Compound	Symmetry	Theory	Result	measured
TaNbO4Cl2	Pm	a calculation of effective masses (r2SCAN on HSE06+D3's structure, without spin-orbit coupling)	mean hole mass 2.40 mₑ; density-of-states mass of the electrons 1.58 mₑ; electron mass in the lightest direction 0.36 mₑ; electrons' distance to the next band at their edge 0.53 eV; density-of-states mass of the holes 4.10 mₑ; hole mass in the lightest direction 1.11 mₑ	-
BaLa2Ti3O10	Cmcm	r²SCAN	density 5.60 g/cm³; energy above competing phases 0 meV/atom; cohesive energy 6.84 eV/atom	-
rock-salt SrTe	Fm-3m	r2SCAN+rVV10	density 4.83 g/cm³; energy above competing phases -338 meV/atom; cohesive energy 4.26 eV/atom	density 4.83 g/cm³ (rock-salt), cohesive energy 660 kJ/mol (heats of formation)
SbAsO4	P21/m	HSE06+D3	net moment 0.00 μB per atom	-
PtZnSn	F-43m	r²SCAN	calculated band gap 0.00 eV	-
HgTlSb	P63/mmc	r2SCAN+rVV10	density 9.59 g/cm³; energy above competing phases 45 meV/atom; cohesive energy 1.94 eV/atom; states at Fermi level 0.054 per eV per atom	-
Li2BiCo3O8	R-3m	Boltzmann equation in r2SCAN+U	mean lattice thermal conductivity in r2SCAN+U at 300 K 24.83 W/(m K)	-
ordered K0.5Li0.5F	Pbca	r2SCAN+rVV10	lowest optical vibration at Γ 9 cm⁻¹; highest vibration at Γ, with the longitudinal shift 635 cm⁻¹	-